Computed values

Compound; Symmetry; Method; Result
Ba₆Pt₃Bi; P2₁/m; r2SCAN meta-GGA; states at Fermi level with spin-orbit coupling 0.51 per eV per atom
CrCoIr₆; P6̄m2; r2SCAN meta-GGA; bulk modulus 311 GPa
Y4Te3Se4; C2/m; r²SCAN + spin-orbit coupling; "valence spin splitting 0.00 meV; valence spin splitting coefficient α 0.00 eV Å; conduction spin splitting 0.00 meV; conduction spin splitting coefficient α 0.00 eV Å"
Gd₂Ni₇; R3̄m; r2SCAN meta-GGA; "interband ε2 (3 eV) 13; interband ε2 (5 eV) 7.4"